Simulation summary

crystal & case & theory & remark & initial-state O 1s core-level binding energy shift relative to the O average in the defect-free film [eV] & initial-state ΔBE(O 1s) vs. the same atom without the defect [eV] \\
\hline
amorphous indium gallium zinc oxide with an atomic ratio of In:Ga:Zn = 2:1:2 & O atom (bonded to 3 In and 1 Zn; 3.42 Å from the defect) at an O vacancy (charge +2; the missing O was bonded to 2 In and 1 Ga; nearest metals Ga at 2.0 Å, In at 2.2 Å, In at 2.5 Å, Ga at 3.3 Å and Zn at 3.6 Å) & r2SCAN & not checked against measurements; a learned potential made the glass; includes a lasting rearrangement of the glass; without the cell's charged background, about 0.2 eV higher per unit of positive charge; with the core hole its sign may differ & 0.43 & 0.30 \\
amorphous indium gallium zinc oxide with an atomic ratio of In:Ga:Zn = 1:3:6 & O atom (bonded to 1 Ga and 3 Zn; 3.70 Å from the defect) at interstitial H (charge +1; as a hydroxyl; nearest metals Zn at 2.4 Å, Zn at 2.4 Å, Zn at 2.5 Å, In at 2.8 Å and Ga at 2.8 Å) & r2SCAN & not checked against measurements; a learned potential made the glass; includes a lasting rearrangement of the glass; without the cell's charged background, about 0.2 eV higher per unit of positive charge; with the core hole its sign may differ & 0.06 & 0.17 \\
a-In-Zn-O (cation ratio In:Zn = 2:1) & O atom (bonded to 2 In and 2 Zn; 3.63 Å from the defect) at interstitial H (charge -1; as a hydroxyl; nearest metals In at 2.4 Å, In at 2.5 Å, In at 2.6 Å, Zn at 2.6 Å and In at 2.9 Å) & r2SCAN & not checked against measurements; a learned potential made the glass; the structure isn't a minimum in HSE06; it may ionize in a larger cell; metals trap two of the electrons, and in HSE06 such forms are almost never as stable as charge +1; includes a lasting rearrangement of the glass; without the cell's charged background, about 0.2 eV higher per unit of positive charge; with the core hole its sign may differ & 0.43 & 0.20 \\
a-In-Ga-O (cation ratio In:Ga = 1:5) & O atom (bonded to 1 In and 3 Ga; 2.82 Å from the defect) at an O vacancy (charge 0; the missing O was bonded to 3 Ga; nearest metals Ga at 1.5 Å, Ga at 2.0 Å, Ga at 2.1 Å, In at 3.5 Å and Ga at 3.7 Å) & r2SCAN & not checked against measurements; a learned potential made the glass; with the core hole its sign may differ & 0.34 & 0.07 \\
amorphous indium gallium zinc oxide with an atomic ratio of In:Ga:Zn = 2:3:1 & O atom (bonded to 2 Ga and 2 Zn; to 1 In, 2 Ga and 1 Zn without the defect; 3.40 Å from the defect) at an O vacancy (charge 0; the missing O was bonded to 2 In, 1 Ga and 1 Zn; nearest metals In at 1.9 Å, Ga at 2.2 Å, Zn at 2.4 Å, In at 2.8 Å and Ga at 3.5 Å) & r2SCAN & not checked against measurements; a learned potential made the glass; with the core hole its sign may differ & -0.60 & 0.02 \\
amorphous Ga-Zn oxide (Ga:Zn = 1:5) & O atom (bonded to 2 Ga and 1 Zn; 3.30 Å from the defect) at interstitial H (charge +1; as a hydroxyl; nearest metals Zn at 2.4 Å, Ga at 2.5 Å, Zn at 2.6 Å, Ga at 2.6 Å and Zn at 2.8 Å) & r2SCAN & not checked against measurements; a learned potential made the glass; without the cell's charged background, about 0.2 eV higher per unit of positive charge; with the core hole its sign may differ & 0.05 & 0.17 \\
a-Ga-Zn-O (cation ratio Ga:Zn = 1:2) & O atom (bonded to 1 Ga and 2 Zn; 3.33 Å from the defect) at an O vacancy holding one H (charge -1; as H on metal; the missing O was bonded to 4 Zn; nearest metals Zn at 1.8 Å, Zn at 1.8 Å, Zn at 2.0 Å, Zn at 2.2 Å and Ga at 3.1 Å) & r2SCAN & not checked against measurements; a learned potential made the glass; it may ionize in a larger cell; metals trap two of the electrons, and in HSE06 such forms are almost never as stable as charge +1; without the cell's charged background, about 0.2 eV higher per unit of positive charge; with the core hole its sign may differ & -0.43 & -0.25 \\
a-In-Ga-O (cation ratio In:Ga = 1:2) & O atom (bonded to 1 In and 2 Ga; 3.81 Å from the defect) at interstitial H (charge +1; as a hydroxyl; nearest metals Ga at 2.5 Å, In at 2.6 Å, Ga at 2.6 Å, In at 2.7 Å and In at 2.9 Å) & r2SCAN & not checked against measurements; a learned potential made the glass; without the cell's charged background, about 0.2 eV higher per unit of positive charge; with the core hole its sign may differ & 0.06 & 0.11 \\